Crystal; Space group; Case; Functional; Remark; Result
magnesium-doped ZnO, hexagonal BN-like polymorph with planarity enforced, 50% cation-site doping; -; clamped to the wurtzite phase's (0001) plane at +2% biaxial strain, one quasi-random Zn24Mg24O48 cell; r2SCAN+rVV10; not checked against measurements; energy relative to the wz film 65.8 meV per formula unit
oxygen vacancy in amorphous gallium–zinc oxide (Ga:Zn atomic ratio 2:1); -; mean over 7 sites with 3 Ga around the O site; HSE; "a learned potential made the glass; not checked against measurements; in r2SCAN it would probably ionise first at most sites; a larger cell would probably lower r2SCAN's barrier at some sites"; Em,min for one vacancy hop, q = 0 1.68 eV
bare C54-TiSi2(001); -; "surface Si atom (bonded to 3 Si and 4 Ti, and to C of the adsorbate; 0.1 Å above the adsorbate-free surface's top heavy atom) beside intact adsorbed pyrrole, coverage 0.64 per nm²"; r2SCAN+rVV10; "the thin slab distorts; the surface is metastable, as it has a lower form"; "lower end of the Si–Si bond-length range 2.53 Å; largest bonded Si–Si distance 2.59 Å; Si-Ti bond length (min) 2.66 Å; longest Si–Ti bond 3.06 Å; Si–C(ads) bond length 2.02 Å"
gas-phase CO⁺ formation via e⁻ + Ru(C2H4)(CO)4 → Ru(C2H4)(CO)3 + CO⁺ + 2e⁻; -; -; ωB97M-V//ωB97X-D3(BJ); not checked against measurements; minimum energy thermochemically required for the reaction at 0 K 15.63 eV
amorphous Ga-Zn oxide (Ga:Zn = 1:1); -; "O atom (of a hydroxyl; neighbours Ga at 1.85 Å (which has 4 O), Zn at 2.03 Å (4 O), Zn at 2.47 Å (3 O); H at 0.977 Å; 0.98 Å from the defect) at interstitial H (charge -1; as a hydroxyl; nearest metals Ga at 2.5 Å, Ga at 2.5 Å, Zn at 2.5 Å, Zn at 2.6 Å and Zn at 2.8 Å)"; r²SCAN; "such values missed their lab check; a learned potential made the glass; metals trap two of the electrons, and in HSE06 such forms are almost never as stable as charge +1"; "¹⁷O C_Q -6.71 MHz; ηQ 0.81"
surface reaction MoO2(NH2)Cl(ads) → MoO2Cl(ads) + NH2(ads) on Mo/N-terminated β-Mo2N(001); -; -; RPBE//rev-vdW-DF2; -; activation energy (Ea) relative to the adsorbed reactant state 0.91 eV
Pd (palladium); Fm-3m, No. 225; interstitial H (H_i) diffusion, no tunneling, under 1 bar of H2, as if the solution stayed dilute and no compound formed; r2SCAN + harmonic transition-state theory; "this method missed its lab check on activation energies; run without spin, though r2SCAN would give the crystal moments; beyond the dilute limit, so only a formal value"; "log10 permeability in atoms/(m·s) at 100 °C 19.0; log10 permeability in atoms/(m·s) at 400 °C 19.2; log10 permeability in atoms/(m·s) at 800 °C 19.3"
formation of N(CH3)2* and SiF* from SiFN(CH3)2* on (10-11)-oriented hexagonal MoSi2 with a terminating Si layer; -; -; optB88-vdW//rev-vdW-DF2; not checked against measurements; reaction energy for separately adsorbed reactants and products 0.12 eV
reaction of HF with Si(OH)3–NHBH2 (model compound for SiBN) that cleaves the Si–N linkage in aqueous solution; -; 3 further explicit waters, etchant at 1 mol/L, associative path; LC-ωPBE-D3(BJ)/SMD//B3LYP-D4; "this method missed its lab check; the change with temperature is unreliable; ωB97M-V's Si-N barriers are far below those from measured etch rates"; decadic logarithm of the Eyring–Polanyi rate per bond in s⁻¹ at 80 °C with etchant at 1 mol dm⁻³ 0.5
elementary step CCHCCHO* + * → CCHO* + CHC* on Mo(321); -; -; harmonic transition-state theory on r2SCAN+rVV10//rev-vdW-DF2; the same calculation in rev-vdW-DF2 missed its lab check on barriers; "log10 kf(200 °C) in s⁻¹ 8.5; log10 kf(300 °C) in s⁻¹ 9.3; log10 kf(400 °C) in s⁻¹ 9.9; log10 of the reverse rate constant in s⁻¹ at 300 °C, per site at unit coverages 1.1"
low quartz (silicon(IV) oxide); -; H-Ge pair (H_i–Ge_Si), charge -1, C1 symmetry, local vibrational mode: the highest of 2, mainly a stretch of O-H; r²SCAN; "the structure may be metastable in r2SCAN; rough, as the stretch pulls hard on its neighbours"; "deuterium isotopic shift Δν in the harmonic approximation (D substituted for the defect H) -891.4 1/cm; H/D wavenumber ratio in the harmonic approximation on deuteration of the defect 1.370; harmonic isotopic shift on replacing ¹⁶O with ¹⁸O at a site 0.98 Å from the defect's H -11.4 1/cm"
InP; F-43m; under a constant hydrostatic pressure of 4 GPa, in tension along [111], other stresses relaxed, stress and strain counted from the hydrostatic state; r²SCAN; -; volumetric strain at a tensile strain of 15% 8.4 %